DFT results

compound	case	method	remark	result
HfO2(-111) (monoclinic, clean surface)	C atom (bonded to H, 2 C and Mg; one of 3 alike) of intact adsorbed MgCp2, surface coverage 0.76 nm⁻²	r²SCAN+rVV10	partly dissociated, with a bond stretched by over 18%	C-H bond distance 1.09 Å; min. C-C bond distance 1.40 Å; longest C–C bond 1.42 Å; C-Mg bond distance 2.39 Å; height above the topmost non-hydrogen atom of the adsorbate-free surface 2.3 Å
clean (0001) surface of ruthenium	C atom (bonded to H, 2 C and Pt) of intact adsorbed Pt(MeCp)Me3, surface coverage 0.99 nm⁻²	r²SCAN+rVV10	partly dissociated, with a bond stretched by over 18%; at best metastable, as a reacted form is lower	C-H bond distance 1.09 Å; min. C-C bond distance 1.47 Å; longest C–C bond 1.50 Å; C-Pt bond distance 2.21 Å; height above the topmost non-hydrogen atom of the adsorbate-free surface 2.9 Å
hydroxyl-covered (0001) face of alpha-Al2O3 bearing 15.3 bridged OH groups per square nanometre	C atom (bonded to 3 H and C; one of 3 alike) of intact adsorbed Ta(NtBu)(NMe2)3, surface coverage 0.73 nm⁻²	r²SCAN+rVV10	-	C-H bond distance 1.09 Å; length of the C–C bond 1.53 Å; height above the topmost non-hydrogen atom of the adsorbate-free surface 5.0 Å